Q: What does HLE17 give for Pd substituting for Ag (13-fold site) in Ca2ScAg3 in P4/mmm (16.7% Pd) (remark: doubtful: the k-mesh, or the interpolation on it, may be too coarse)?
A: The N(E) within ~0.4 eV of EF is 0.798 states/eV per atom.

Q: What does r2SCAN give for Pt6AuCu5 in Immm?
A: The a-axis length is 3.906 Å, the b-axis length is 7.359 Å and the unit-cell parameter c is 11.68 Å.

Task: estimate the LDA result for tetragonal TlCdF₂Br in P4mm, #99 (remark: doubtful).
Answer: electron band mass 1.09 m0

Q: What does r2SCAN give for Y incorporated on the Ba sublattice in orthorhombic BaSrSi in Pnma, #62 (substituted fraction x = 1/8)?
A: The calculated energy gap between occupied and unoccupied states is 0.000 eV.

Q: What does PBEsol+DMFT give for rhombohedral Ti₃In₂ in R3̄m, #166?
A: The largest lasting magnetic moment of any d shell in the paramagnetic regime is 0.437 μB, the instantaneous d-shell moment (maximum over sites) is 1.712 μB and the mass enhancement factor is 1.388.

Task: estimate the LDA result for the (010) surface of AgGaS2 in Pna21 (4.0 Å film).
Answer: electron affinity (EA) 3.98 eV

Task: estimate the HSE06 result for LiCl in F-43m.
Answer: formation energy per atom -1.96 eV per atom
Experimentally, LiCl (Fm-3m) has a formation enthalpy of -405 kJ/mol (298 K).

Task: estimate the r²SCAN+rVV10 result for Si incorporated on the Sb sublattice in stibioclaudetite (SbAsO₃) in P2₁/c, #14 (substituted fraction x = 1/8).
Answer: calculated largest spacing between adjacent energy levels near the Fermi level 2.273 eV and calculated energy gap between occupied and unoccupied states 2.273 eV

Q: What does PBEsol give for monoclinic Ti₈C₃N₂(110) in C2/m, #12 (15.4 Å thin film)?
A: The WF is 3.32 eV.

Task: estimate the HSE06 result for Na incorporated on the Zn sublattice in rock-salt zinc oxide in Fm3̄m, #225 (substituted fraction x = 1/27) (remark: doubtful: it includes the strain energy of another functional's geometry).
Answer: substitution energy 1.77 eV

Q: What does vdW-DF2 give for tetragonal ordered IrIn₀.₂Ga₀.₈(110) in P4/mmm, #123 (6.3 Å thin film) (remark: doubtful: it includes the strain energy of another functional's geometry)?
A: The surface energy per unit area is 0.71 J m⁻².

Task: estimate the HSE06 result for the (11-20) surface of NiB4 in R-3m (10.1 Å film) (remark: doubtful: it includes the strain energy of another functional's geometry).
Answer: surface energy per unit area 2.56 J m⁻²

Task: estimate the r2SCAN result for Sn incorporated on the Sb sublattice (8-fold site) in tetragonal SrMnSb₂ in P4/nmm, #129 (substituted fraction x = 1/16) (remark: not the ground state; doubtful).
Answer: substitution energy 0.55 eV

Q: What does r2SCAN give for orthorhombic Ba₅Ca in Amm2, #38?
A: The calculated energy band gap is 0.00 eV.

Task: estimate the SevenNet-0 (machine-learned potential) result for neutral vanadium on the Te site (site 2 of 4) in orthorhombic WMo₂VTe₈ in Pmm2, #25 (supercell size: 24 atoms, reference: pure elements) (remark: doubtful: it includes the strain energy of another functional's geometry).
Answer: formation energy 2.62 eV

Q: What does HSE06 give for a (110) slab of RhPt₂Al₃ (thickness of about 8 Å, with substitution of the outermost Al by Ru) (remark: doubtful)?
A: The WF is 4.75 eV.